Formula & Space group & Case & Method & Remark & Result \\
\hline
Sr2CaIr & Pnma & (010) surface, 4.8 Å film & optB88-vdW & doubtful & density of states within about 0.2 eV of the Fermi energy 0.566 states/eV per atom \\
Mn3P & Cmcm & (001) surface, 8.6 Å film & GGA-PBEsol & not the ground state; doubtful & density of states within about 0.2 eV of the Fermi energy 0.921 states/eV per atom; near-EF spin polarization -12.18 %; maximum spin magnetic moment on a single atom 2.853 μB \\
RuZn4 & I4/m & (110) surface, 17.7 Å film & HISS & - & density of states within about 0.2 eV of the Fermi energy 0.158 states/eV per atom \\
La₆P₅S & C2/m, No. 12 & (010)-oriented surface, 18.9 Å film & SOGGA & - & density of states within about 0.2 eV of the Fermi energy 0.262 states/eV per atom \\